Calculated properties

Crystal, Symmetry, Theory, Remark, Result
Ag3NbTe2Se2, Cmm2, r²SCAN and r²SCAN+rVV10, signs depend on the cell's orientation, electrons' part of the Pockels coefficient (r51) 1.29 pm/V; electrons' part of the Pockels coefficient (r33) -1.05 pm/V; electrons' part of the Pockels coefficient (r13) 1.21 pm/V; electrons' part of the Pockels coefficient (r23) -0.24 pm/V; electrons' part of the Pockels coefficient (r42) -0.25 pm/V
tetragonal CaCu₂Se₄Si, I4̄2m, DFT (r2SCAN), signs depend on the cell's orientation, electrons' part of the Pockels coefficient (r41) 1.47 pm/V; electrons' part of the Pockels coefficient (r63) 1.40 pm/V
orthorhombic BaMgP₂Sr, Cmc2₁, r²SCAN and r²SCAN+rVV10, signs depend on the cell's orientation, electrons' part of the Pockels coefficient (r33) -0.14 pm/V; electrons' part of the Pockels coefficient (r23) 0.59 pm/V; electrons' part of the Pockels coefficient (r42) 0.55 pm/V; electrons' part of the Pockels coefficient (r13) 0.88 pm/V; electrons' part of the Pockels coefficient (r51) 0.88 pm/V
GaAlTeO6, P42nm, DFT (r2SCAN), signs depend on the cell's orientation, electrons' part of the Pockels coefficient (r33) 0.15 pm/V; electrons' part of the Pockels coefficient (r13) -0.10 pm/V; electrons' part of the Pockels coefficient (r51) -0.09 pm/V
rhombohedral AsO₃Sc, R3m, DFT (r2SCAN), signs depend on the cell's orientation, electrons' part of the Pockels coefficient (r33) -2.12 pm/V; electrons' part of the Pockels coefficient (r22) -1.61 pm/V; electrons' part of the Pockels coefficient (r13) 0.32 pm/V; electrons' part of the Pockels coefficient (r51) 0.37 pm/V
BaNbVO6, P3, DFT (r2SCAN), signs depend on the cell's orientation, electrons' part of the Pockels coefficient (r51) 0.67 pm/V; electrons' part of the Pockels coefficient (r11) -0.83 pm/V; electrons' part of the Pockels coefficient (r22) 0.63 pm/V; electrons' part of the Pockels coefficient (r13) 0.46 pm/V; electrons' part of the Pockels coefficient (r41) 0.00 pm/V; electrons' part of the Pockels coefficient (r33) -1.05 pm/V
MgZn3S4, Pm, DFT (r2SCAN), signs depend on the cell's orientation, electrons' part of the Pockels coefficient (r11) 1.09 pm/V; electrons' part of the Pockels coefficient (r33) -0.55 pm/V; electrons' part of the Pockels coefficient (r42) 0.48 pm/V; electrons' part of the Pockels coefficient (r21) -0.52 pm/V; electrons' part of the Pockels coefficient (r23) 0.47 pm/V; electrons' part of the Pockels coefficient (r62) -0.52 pm/V
monoclinic BeCdTe₂, Cm, r²SCAN and r²SCAN+rVV10, signs depend on the cell's orientation, electrons' part of the Pockels coefficient (r11) -2.39 pm/V; electrons' part of the Pockels coefficient (r42) 1.65 pm/V; electrons' part of the Pockels coefficient (r31) 1.49 pm/V; electrons' part of the Pockels coefficient (r33) -1.43 pm/V; electrons' part of the Pockels coefficient (r53) 1.58 pm/V; electrons' part of the Pockels coefficient (r23) 1.75 pm/V
tetragonal AgGaMg₂S₄, I4̄2m, DFT (r2SCAN), signs depend on the cell's orientation, electrons' part of the Pockels coefficient (r63) 0.64 pm/V; electrons' part of the Pockels coefficient (r41) 0.68 pm/V
tetragonal barium magnesium disilicate (Ba₂MgSi₂O₇), P4̄2₁m, DFT (r2SCAN), signs depend on the cell's orientation, electrons' part of the Pockels coefficient (r41) 0.08 pm/V; electrons' part of the Pockels coefficient (r63) 0.08 pm/V
monoclinic F₇SiY, P2₁, DFT (r2SCAN), signs depend on the cell's orientation, electrons' part of the Pockels coefficient (r12) -0.10 pm/V; electrons' part of the Pockels coefficient (r32) -0.05 pm/V; electrons' part of the Pockels coefficient (r52) -0.09 pm/V; electrons' part of the Pockels coefficient (r61) -0.10 pm/V; electrons' part of the Pockels coefficient (r43) -0.05 pm/V; electrons' part of the Pockels coefficient (r63) -0.09 pm/V
SrCaLaSbO6, Pc, DFT (r2SCAN), signs depend on the cell's orientation, electrons' part of the Pockels coefficient (r23) -0.54 pm/V; electrons' part of the Pockels coefficient (r42) -0.55 pm/V; electrons' part of the Pockels coefficient (r13) 0.53 pm/V; electrons' part of the Pockels coefficient (r51) 0.55 pm/V; electrons' part of the Pockels coefficient (r11) 0.37 pm/V; electrons' part of the Pockels coefficient (r31) -0.24 pm/V
BaCuPS4, I-4, r²SCAN and r²SCAN+rVV10, signs depend on the cell's orientation, electrons' part of the Pockels coefficient (r51) 5.49 pm/V; electrons' part of the Pockels coefficient (r41) 2.84 pm/V; electrons' part of the Pockels coefficient (r13) 4.63 pm/V; electrons' part of the Pockels coefficient (r63) 2.40 pm/V
rhombohedral gallium(II) sulfide (GaS), R3m, r²SCAN and r²SCAN+rVV10, signs depend on the cell's orientation, electrons' part of the Pockels coefficient (r22) -1.90 pm/V; electrons' part of the Pockels coefficient (r33) 0.27 pm/V; electrons' part of the Pockels coefficient (r51) 0.10 pm/V; electrons' part of the Pockels coefficient (r13) 0.07 pm/V
boron oxide-I, -, DFT (r2SCAN), signs depend on the cell's orientation, electrons' part of the Pockels coefficient (r11) 0.83 pm/V; electrons' part of the Pockels coefficient (r41) 0.00 pm/V
tetragonal AlCaLaO₄, I4mm, DFT (r2SCAN), signs depend on the cell's orientation, electrons' part of the Pockels coefficient (r33) -0.48 pm/V; electrons' part of the Pockels coefficient (r51) 0.41 pm/V; electrons' part of the Pockels coefficient (r13) 0.42 pm/V
PbB4O7, Pmn21, DFT (r2SCAN), signs depend on the cell's orientation, electrons' part of the Pockels coefficient (r13) 0.45 pm/V; electrons' part of the Pockels coefficient (r33) -0.63 pm/V; electrons' part of the Pockels coefficient (r42) 0.45 pm/V; electrons' part of the Pockels coefficient (r23) 0.45 pm/V; electrons' part of the Pockels coefficient (r51) 0.44 pm/V
Al17O21N3, P1, DFT (r2SCAN), signs depend on the cell's orientation, electrons' part of the Pockels coefficient (r31) -0.04 pm/V; electrons' part of the Pockels coefficient (r53) -0.04 pm/V; electrons' part of the Pockels coefficient (r22) -0.05 pm/V; electrons' part of the Pockels coefficient (r62) 0.03 pm/V; electrons' part of the Pockels coefficient (r43) 0.01 pm/V; electrons' part of the Pockels coefficient (r11) -0.01 pm/V
orthorhombic B₂InNbO₆, Pmn2₁, DFT (r2SCAN), signs depend on the cell's orientation, electrons' part of the Pockels coefficient (r51) -1.32 pm/V; electrons' part of the Pockels coefficient (r33) -0.45 pm/V; electrons' part of the Pockels coefficient (r42) 0.05 pm/V; electrons' part of the Pockels coefficient (r23) 0.04 pm/V; electrons' part of the Pockels coefficient (r13) -1.26 pm/V
orthorhombic Bi₂CrO₆, Aea2, DFT (r2SCAN), signs depend on the cell's orientation, electrons' part of the Pockels coefficient (r33) -0.87 pm/V; electrons' part of the Pockels coefficient (r51) -0.02 pm/V; electrons' part of the Pockels coefficient (r13) -0.02 pm/V; electrons' part of the Pockels coefficient (r23) -0.64 pm/V; electrons' part of the Pockels coefficient (r42) -0.70 pm/V
orthorhombic Ag₂BaS₄Zr, I222, r²SCAN and r²SCAN+rVV10, signs depend on the cell's orientation, electrons' part of the Pockels coefficient (r52) 2.16 pm/V; electrons' part of the Pockels coefficient (r63) 2.07 pm/V; electrons' part of the Pockels coefficient (r41) 2.21 pm/V
orthorhombic ordered Mg₀.₇₅Hg₀.₂₅S, Pmn2₁, DFT (r2SCAN), signs depend on the cell's orientation, electrons' part of the Pockels coefficient (r33) 1.63 pm/V; electrons' part of the Pockels coefficient (r13) -0.81 pm/V; electrons' part of the Pockels coefficient (r51) -0.80 pm/V; electrons' part of the Pockels coefficient (r23) -0.76 pm/V; electrons' part of the Pockels coefficient (r42) -0.74 pm/V
hexagonal AsBaGaO, P6₃mc, DFT (r2SCAN), signs depend on the cell's orientation, electrons' part of the Pockels coefficient (r33) 0.20 pm/V; electrons' part of the Pockels coefficient (r51) 0.13 pm/V; electrons' part of the Pockels coefficient (r13) 0.07 pm/V
GeI2, P63mc, r²SCAN and r²SCAN+rVV10, signs depend on the cell's orientation, electrons' part of the Pockels coefficient (r51) 0.19 pm/V; electrons' part of the Pockels coefficient (r33) 0.70 pm/V; electrons' part of the Pockels coefficient (r13) 0.12 pm/V